Simulation summary

| crystal | space group | case | theory | remark | result |
|---|---|---|---|---|---|
| CoMnP2 | Pmn21 | - | DFT (PBEsol) | doubtful | DOS within ~0.2 eV of E_F 0.235 states/eV per atom |
| TiPt3 | Cmmm, #65 | Zr-for-Ti substitution, under -0.5% of biaxial strain in the (110) plane, 25% Zr | DFT (PBEsol) | - | cell parameter a 5.485 Å; unit-cell parameter b 5.605 Å; lattice constant c 3.879 Å; average of the 12 shortest interatomic distances from the doping site 2.790 Å; relative change in volume per atom 1.264 % |
| (11-20)-oriented BaAg2S2 surface | P-3m1, #164 | 8.8 Å film | DFT (PBE) | - | computed band gap 1.07 eV |
| antifluorite Na2S | Fm-3m | (111) surface, 7.5 Å film | HSE03 | - | conduction band minimum below the vacuum level 1.47 eV |
| Al2AsP | P3m1, #156 | neutral Al vacancy defect (next to 1 As and 3 P), 32-atom cell | DFT (LDA) | doubtful | total spin moment m_s of the cell 1.094 μB |
| KLaC2O6 | Pmn21, #31 | - | SevenNet-0 (machine-learned potential) | - | heat of formation -2.22 eV per atom |
| W3MoS6Se2 | Cm | sheet, 1 layer | PBE+D3(BJ) | - | harmonic mean of the directional hole effective masses 0.478 mₑ |
| (10-11)-oriented NaIn2 surface | P6/mmm, #191 | 13.8 Å film | DFT (r2SCAN) | - | work function Φ 3.44 eV |